DFT results

The band of the C-C stretch of CH3 bonded to C (mixed with the rock of CH3 bonded to C; the lower in wavenumber of 2 such; 4 modes per cell) at the reacting site after the step O-H* + Hf(NEt2)4 → O-Hf(NEt2)3* + HNEt2 on α-cristobalite SiO2(101) surface with 4.9 single silanol groups per nm² (cell area 1.6 nm²) was studied in r2SCAN+rVV10 (remark: the product may have lower forms), where its mean bond distance of the stretching bonds equals 1.525 Å, its Cartesian IFC between the bonded atoms in the bond direction equals 17.6 eV/Å² and its proportion of the band due to the named motion equals 40 %.